DFT results

[DFT (r2SCAN)] magnesium rhodium germanide (Mg2Rh3Ge2) in R3m, rhombohedral: hyperbolic spectral bandwidth Δ(ħω) = 0.00 eV, average imaginary part of the interband relative permittivity (800–2500 nm) = 24
[DFT (r2SCAN)] Sr3Ag2In4 in C2/m: hyperbolic spectral bandwidth Δ(ħω) = 0.00 eV, average imaginary part of the interband relative permittivity (800–2500 nm) = 26
[r2SCAN+rVV10] yttrium iron boride (Y2FeB) in R3m, rhombohedral: hyperbolic spectral bandwidth Δ(ħω) = 0.00 eV, average imaginary part of the interband relative permittivity (800–2500 nm) = 36
[DFT (r2SCAN)] CuAu4Sn in Pmmm: hyperbolic spectral bandwidth Δ(ħω) = 0.00 eV, average imaginary part of the interband relative permittivity (800–2500 nm) = 50